DFT results

rhombohedral Sn2PSe2 (R-3m, rhombohedral)
functional: rev-vdW-DF2
DOS near EF (about ±0.2 eV): 0.262 states/eV per atom

Ta4AlSn (I422)
functional: MS1
DOS near EF (about ±0.2 eV): 0.707 states/eV per atom